{"formula": "monoclinic HfO₂", "case": "N_O-Ti_Hf pair, charge 0, spin 1/2, on the O site with 3 Hf at a mean 2.08 Å, about C1 symmetry, nucleus: Hf with 6 O at 2.04 to 2.24 Å and 1 N at 2.16 Å, 2.16 Å from the atom with the most spin", "xc": "r2SCAN on HSE06 geometries", "remark": "this charge is never the stable one", "spin density integrated over the atom's Voronoi cell [electrons]": 0.002}
{"formula": "4H-SiC", "case": "S_C-V_C pair, 4H polytype, charge +1, spin 1/2, on the hexagonal site of C and the quasi-cubic site of C, about Cs symmetry, nucleus: Si with 3 C at 1.88 to 1.91 Å, with the most spin, mean of 2 alike", "xc": "DD-PBE0 on HSE06 geometries", "spin density integrated over the atom's Voronoi cell [electrons]": 0.217}